compound  space group  case  theory  result
AlBNAs  R3m  -0.75% equibiaxial strain in (10-10)  DFT (PBEsol)  lowest ω_opt(Γ) (< 0 if imaginary) 148.0 cm^-1
SnSi2Ge3  Cm  Cm site ordering, fraction of unlike pairs = 44%  DFT-LDA  theoretical bandgap 0.15 eV